Crystal	Symmetry	Method	Remark	ΔE_f [eV atom⁻¹]
Co2Ni2Cu	P-3m1	LDA	doubtful: it includes the strain energy of another functional's geometry	0.01
barium palladium phosphide BaPdP	I4_1md	WC	doubtful: it includes the strain energy of another functional's geometry	-1.02
CsRbBr2F2	Cmcm	LDA	doubtful: it includes the strain energy of another functional's geometry	-2.05
zirconium niobium selenide Zr2NbSe6	C2/m	HSE06+D3(BJ)	doubtful: it includes the strain energy of another functional's geometry	-1.26
BaNiSn2 intermetallic	R-3m	r²SCAN	-	-0.49
CaMg2Hf9N3	P-3m1	PBEsol	-	-0.63
Ti2Rh3Cu intermetallic	P-3m1	r²SCAN	-	-0.73
Ni2CuIn2 intermetallic	P3m1	PBEsol	-	-0.06
MnPt6Zn5 intermetallic	Cmmm	MACE-MPA-0 (machine-learned potential)	not the ground state	-0.55
titanium vanadium nitride TiV2N	P4/nmm	r²SCAN	-	-1.00
Mg2PdAl intermetallic	P6_3/mmc	r2SCAN+D3(BJ)-ATM	doubtful: it includes the strain energy of another functional's geometry	-0.50
copper molybdenum oxide Cu2Mo2O7	P-1	r2SCAN+rVV10	doubtful: it includes the strain energy of another functional's geometry	-1.67
V2W2B3C	Cm	r²SCAN	-	-0.43
Cu6Ag4ZnCd intermetallic	Amm2	PBEsol	-	0.06
ScNbSi	P4/nmm	HSE06	doubtful: it includes the strain energy of another functional's geometry	-0.74
lithium cobalt germanide LiCo6Ge6	P6/mmm	r²SCAN	-	-0.13
hafnium silicide HfSi2	P6_222	r2SCAN+D3(BJ)-ATM	-	-0.50
Cu9AlIn2 intermetallic	Immm	PBEsol	-	-0.04
cesium rubidium scandium sulfide CsRb3Sc4S8	R3m	WC	doubtful: it includes the strain energy of another functional's geometry	-1.96
HfZrMoGe2	Cmmm	PBEsol	-	-0.72
Pd2ZnIn intermetallic	Fm-3m	HSE06	doubtful: it includes the strain energy of another functional's geometry	-0.70
beta-TaNO	P2_1/c	r²SCAN	-	-2.20
Lu3Sc3Se4S4	P-1	MS1	doubtful: it includes the strain energy of another functional's geometry	-1.95
Co2Pt2Ni5 intermetallic	C2/m	PBEsol	-	-0.04